Computed values

## Cs<sub>2</sub>NpO<sub>2</sub>Cl<sub>4</sub> in I4/mmm, #139
r2SCAN+rVV10 results
absolute value of the spin moment μ<sub>S</sub> at the Np site (SOC included): 0.76 μ_B
total spin moment (SOC included): 0.94 μB per formula unit

## Cs4IrO4 in C2/m
r2SCAN results
absolute value of the spin moment μ<sub>S</sub> at the Ir site (SOC included): 1.12 μ_B
absolute value of the spin moment μ<sub>S</sub> at the O site (SOC included): 0.26 μ_B

## VMnSb in F-43m, #216
r2SCAN results
absolute value of the spin moment μ<sub>S</sub> at the V site (SOC included): 2.19 μ_B
absolute value of the spin moment μ<sub>S</sub> at the Mn site (SOC included): 3.28 μ_B
total spin moment (SOC included): 0.91 μB per formula unit

## Hf<sub>3</sub>Co<sub>4</sub>Ge<sub>2</sub>Si<sub>2</sub> in Immm, #71
r2SCAN results
absolute value of the spin moment μ<sub>S</sub> at the Co site (SOC included): 0.61 μ_B
total spin moment (SOC included): 2.02 μB per formula unit

## Cs<sub>2</sub>TcI<sub>5</sub>Br in I4mm, #107
r2SCAN+rVV10 results
absolute value of the spin moment μ<sub>S</sub> at the Tc site (SOC included): 2.22 μ_B

## MnSnSe<sub>4</sub> in P2/m, #10
r2SCAN+rVV10 results
absolute value of the spin moment μ<sub>S</sub> at the Mn site (SOC included): 3.32 μ_B

## L12 PuPb<sub>3</sub>
r2SCAN results
absolute value of the spin moment μ<sub>S</sub> at the Pu site (SOC included): 5.16 μ_B

## PbIr2O6 in P-31m
r2SCAN results
absolute value of the spin moment μ<sub>S</sub> at the Ir site (SOC included): 0.00 μ_B
total spin moment (SOC included): 0.00 μB per formula unit

## RuPt2 in Immm
r2SCAN results
absolute value of the spin moment μ<sub>S</sub> at the Ru site (SOC included): 0.97 μ_B
absolute value of the spin moment μ<sub>S</sub> at the Pt site (SOC included): 0.16 μ_B
total spin moment (SOC included): 1.28 μB per formula unit

## Ni<sub>2</sub>FeTe<sub>3</sub> in P2<sub>1</sub>/m, #11
r2SCAN+rVV10 results
absolute value of the spin moment μ<sub>S</sub> at the Fe site (SOC included): 3.07 μ_B
total spin moment (SOC included): 2.76 μB per formula unit

## Hf<sub>2</sub>Fe<sub>3</sub>Ga<sub>4</sub> in Fmmm, #69
r2SCAN results
absolute value of the spin moment μ<sub>S</sub> at the Hf site (SOC included): 0.34 μ_B
total spin moment (SOC included): 5.16 μB per formula unit

## Mn<sub>4</sub>Pd<sub>7</sub>Pt in P-1, #2
r2SCAN results
absolute value of the spin moment μ<sub>S</sub> at the Mn site (SOC included): 4.10 μ_B

## FeIr<sub>5</sub>Al<sub>4</sub> in P4/mmm, #123
r2SCAN results
absolute value of the spin moment μ<sub>S</sub> at the Fe site (SOC included): 3.38 μ_B
total spin moment (SOC included): 4.28 μB per formula unit

## MnRhPtCu in F-43m, #216
r2SCAN results
absolute value of the spin moment μ<sub>S</sub> at the Mn site (SOC included): 3.81 μ_B

## Tl<sub>2</sub>Np<sub>2</sub>PuS<sub>6</sub> in C2/m, #12
r2SCAN+rVV10 results
absolute value of the spin moment μ<sub>S</sub> at the Np site (SOC included): 3.19 μ_B
absolute value of the spin moment μ<sub>S</sub> at the Pu site (SOC included): 4.43 μ_B

## LiTl<sub>2</sub>IrO<sub>6</sub> in C2/m, #12
r2SCAN results
absolute value of the spin moment μ<sub>S</sub> at the Ir site (SOC included): 0.68 μ_B
total spin moment (SOC included): 1.62 μB per formula unit